Q: What does r2SCAN+rVV10 give for rhodium (111) surface, bare before adsorption, with 12.1 × 10¹⁴ I atoms/cm² adsorbed (0.75 nm² slab cell) (remark: a rebuilt layer, which a real surface needn't reach; r2SCAN+rVV10's magnetism here may be an artefact)?
A: The mean Bader charge (added I bonded to 1 Rh) is -0.23 e and the mean I-Rh bond length (added I bonded to 1 Rh) is 2.647 Å.

Task: estimate the r2SCAN+rVV10 result for initially bare amorphous Al2O3, after replacing 5.4 O per nm² by 2 F each (1.11 nm² cell) (remark: a rebuilt layer, which a real surface needn't reach; one patch of a glass that a learned potential made; the slab may be too thin).
Answer: mean Bader charge (added F bonded to 2 Al) -0.91 e and mean F-Al bond length (added F bonded to 2 Al) 1.814 Å